Calculated properties

At the r²SCAN level, a (1 0 0)-oriented surface of stannite CdCu2GeSe4 (thickness t = 5.7 Å) shows a surface energy γ of 0.66 J m⁻².

According to r²SCAN, a (1 0 0)-oriented surface of Ni2KSb2P2 in No. 71 (thickness t = 6.3 Å) has a surface energy γ of 0.77 J m⁻².

At the HSE06 level, a (1 0 0)-oriented surface of FeSc3C4 in No. 71 (thickness t = 5.0 Å) (remark: doubtful: it includes the strain energy of another functional's geometry) shows a surface energy γ of 2.15 J m⁻².

According to PBEsol, a (1 1 0)-oriented surface of Au4Er in No. 87 (thickness t = 9.4 Å) has a surface energy γ of 1.18 J m⁻².

According to PBEsol, the (100) surface of NiHfAs2 in P4/nmm (3.8 Å film) has a surface energy γ of 1.24 J m⁻².

According to PBEsol, a (1 1 0)-oriented surface of GaIn2Mg in No. 119 (thickness t = 6.6 Å) has a surface energy γ of 0.63 J m⁻².

At the PBEsol level, the (100) surface of SrHfPt in P4/nmm (7.0 Å film) shows a surface energy γ of 1.24 J m⁻².

At the r²SCAN+rVV10 level, a (1 0 0)-oriented surface of CoSrNa2O4 in No. 82 (thickness t = 5.7 Å) (remark: doubtful: it includes the strain energy of another functional's geometry) shows a surface energy γ of 0.88 J m⁻².

At the LDA level, a (10-10)-oriented surface of In3FeSc3Ge2 in No. 189 (thickness t = 12.2 Å) (remark: doubtful: it includes the strain energy of another functional's geometry) shows a surface energy γ of 1.26 J m⁻².

According to PBEsol, a (11-20)-oriented surface of MoGe2 in No. 180 (thickness t = 8.8 Å) has a surface energy γ of 1.59 J m⁻².

At the LDA level, the (001) surface of BeTl2GeTe4 in I-42m (16.4 Å film) (remark: doubtful: it includes the strain energy of another functional's geometry) shows a surface energy γ of 0.68 J m⁻².

At the HSE06 level, a (1 0 0)-oriented surface of RuSrGe3 in No. 107 (thickness t = 13.3 Å) (remark: doubtful: it includes the strain energy of another functional's geometry) shows a surface energy γ of 0.92 J m⁻².

At the PBEsol level, the (010) surface of CaScNi2Al4 in Amm2 (4.0 Å film) shows a surface energy γ of 1.59 J m⁻².

At the PBEsol level, a (0 0 1)-oriented surface of InSeO3F in No. 2 (thickness t = 13.1 Å) shows a surface energy γ of 0.28 J m⁻².

According to r²SCAN+rVV10, a (1 0 0)-oriented surface of CrB-type YGe (thickness t = 4.2 Å) (remark: doubtful: it includes the strain energy of another functional's geometry) has a surface energy γ of 1.68 J m⁻².

At the HISS level, the (11-20) surface of Sn3Ge4C in P3m1 (10.1 Å film) (remark: doubtful: it includes the strain energy of another functional's geometry) shows a surface energy γ of 0.70 J m⁻².

According to PBEsol, the (100) surface of BaAuAl2Ge in I4mm (6.6 Å film) has a surface energy γ of 0.96 J m⁻².

At the PET-OMAD-S (machine-learned potential) level, a (0 1 0)-oriented surface of Al4RuMo in No. 65 (thickness t = 12.7 Å) shows a surface energy γ of 1.29 J m⁻².

At the PBEsol level, a (11-20)-oriented surface of Ga2In2N3As in No. 160 (thickness t = 7.1 Å) shows a surface energy γ of 0.82 J m⁻².

According to PET-OMAD-S (machine-learned potential), a (1 1 0)-oriented surface of Au2MgCa in No. 123 (thickness t = 9.7 Å) has a surface energy γ of 0.64 J m⁻².

According to HSE06, the (101) surface of HfTiSi in P4/nmm (9.9 Å film) (remark: doubtful: it includes the strain energy of another functional's geometry) has a surface energy γ of 2.72 J m⁻².

According to SevenNet-0 (machine-learned potential), a (10-10)-oriented surface of Au2NiSc3 in No. 164 (thickness t = 12.1 Å) has a surface energy γ of 0.92 J m⁻².

According to MACE-MPA-0 (machine-learned potential), the (10-11) surface of Ta6Zn7 in R-3m (8.5 Å film) has a surface energy γ of 2.06 J m⁻².

At the r²SCAN+D3(BJ)-ATM level, a (0 0 1)-oriented surface of NbGaO4 in No. 13 (thickness t = 4.9 Å) shows a surface energy γ of 1.38 J m⁻².